Simulation summary

Q: What does r²SCAN give for Rb2Zn5P4 (Cmcm)?
A: The energy spacing of the two uppermost valence bands is 0.00 eV.

Task: estimate the r²SCAN shifted to the HSE06 gap result for Gd4B4O11F2 (C2/c).
Answer: refractive index (589 nm, nearly ⊥ bc plane) 1.80, refractive index for 589 nm light polarised parallel to the b-axis 1.81 and principal refractive index at 589 nm (axis inclined 5° to c) 1.83

Q: What does r²SCAN give for Sc3CoNi2 (P4/mmm)?
A: The mean Bader basin volume V_Bader of Sc is 10.8 Å³, the mean Bader basin volume V_Bader of Co is 20.4 Å³ and the mean Bader basin volume V_Bader of Ni is 20.4 Å³.

Task: estimate the r²SCAN+rVV10 result for Y3HfSb5 (P63/mcm).
Answer: electronic DOS at the Fermi energy 0.38 per eV per atom

Q: What does r²SCAN give for La5Ag4Zn (P4/mmm)?
A: The compression modulus is 54 GPa.

Q: What does r²SCAN give for Ti6CoS2 (P-62m)?
A: The modulus of elasticity in shear is 90.6 GPa, the modulus of elasticity is 228 GPa, the Poisson coefficient is 0.26, the volumetric mass density is 5.27 g/cm³, the modulus of hydrostatic compression is 158 GPa and the universal anisotropy factor AU is 0.03.

Task: estimate the r²SCAN + spin-orbit coupling result for C20H22N2O (P1).
Answer: magnitude of the valence-band spin splitting 0.00 meV and spin-orbit-induced spin splitting in the conduction band 0.00 meV

Task: estimate the r²SCAN result for Ti3MnFe4 (P4/mmm).
Answer: average volume per atom 14 Å^3/atom

Task: estimate the r²SCAN result for Sc2CuAg (P4/mmm).
Answer: interband part of Im ε(ω) at a photon energy of 3 eV 8.3 and interband part of Im ε(ω) at a photon energy of 5 eV 7.9

Q: What does r²SCAN shifted to the HSE06 gap + spin-orbit coupling give for Bi2CuTaO6 (P21/c)?
A: The principal refractive index at 589 nm (23° from a) is 2.59, the refractive index for 589 nm light polarised parallel to the b-axis is 2.62 and the principal refractive index at 589 nm (axis inclined 51° to c) is 2.74.

Task: estimate the r²SCAN+rVV10 result for Na3Ce3PuS8 (R-3m).
Answer: formation energy from the elements -2.0 eV/atom

Q: What does r²SCAN give for CaYAg4 (Cmmm)?
A: The reflectance at a wavelength of 450 nm is 51 %, the reflectance at a wavelength of 550 nm is 49 %, the reflectance at a wavelength of 633 nm is 45 % and the reflectance at a wavelength of 650 nm is 46 %.

Q: What does r²SCAN + spin-orbit coupling give for RbLiOsO4 (I-4)?
A: The magnitude of the valence-band spin splitting is 17 meV, the k-linear spin-splitting coefficient of the valence band is 0.11 eV Å and the spin-orbit-induced spin splitting in the conduction band is 140 meV.

Q: What does r²SCAN give for BaLaMg2Rh (P4/mmm)?
A: The average volume per atom is 30 Å^3/atom.

Task: estimate the r²SCAN+rVV10 result for Cs2SrCu2Cl6 (C2/m).
Answer: b-axis hole mass mh,b 3.2 mₑ, hole effective mass at 15° from the a axis 13 mₑ and mh at 15° to the (001) plane normal 35 mₑ

Task: estimate the HSE result for alpha-zirconium oxide phosphate.
Answer: computed bandgap 6.0 eV

Task: estimate the r²SCAN result for Mg2SnGeP4 (I-4).
Answer: energy spacing of the two uppermost valence bands 0.05 eV

Task: estimate the r²SCAN result for Ba2ScOsO6 (Fm-3m).
Answer: electron effective mass for density of states calculations 1.5 mₑ, NC (300 K) 4.7e+19 per cm³, energy offset of the next same-spin conduction band 0.70 eV, hole effective mass 2.0 mₑ, valence band DOS mass 3.2 mₑ and valence-band effective DOS at 300 K 1.4e+20 per cm³

Q: What does r²SCAN+rVV10 give for Ba2PtSb2 (C2/m)?
A: The reflectance at a wavelength of 450 nm is 38 %, the reflectance at a wavelength of 550 nm is 38 %, the reflectance at a wavelength of 633 nm is 39 % and the reflectance at a wavelength of 650 nm is 40 %.

Q: What does r²SCAN+rVV10 give for AgRhTe4 (P2/m)?
A: The reflectance at a wavelength of 450 nm is 54 %, the reflectance at a wavelength of 550 nm is 57 %, the reflectance at a wavelength of 633 nm is 59 % and the reflectance at a wavelength of 650 nm is 59 %.

Task: estimate the r²SCAN result for La12Co6Zn (Im-3).
Answer: electron occupation of the 3d subshell per zinc atom 10 and centroid of the occupied Zn 3d PDOS (EF = 0) -6.90 eV

Q: What does r²SCAN give for V12Sn3Sb (Pmmm)?
A: The formation energy from the elements is -0.2 eV/atom.

Q: What does r²SCAN give for CsTl2TaO4 (Imm2)?
A: The energy above the hull (EAH) is 48 meV/atom, the cohesive energy is 5.01 eV/atom, the volumetric mass density is 6.85 g/cm³ and the formation energy with SOC is -1.956 eV/atom.

Q: What does r²SCAN+rVV10 give for Na2U3S8 (C2/m)?
A: The formation energy from the elements is -1.5 eV/atom.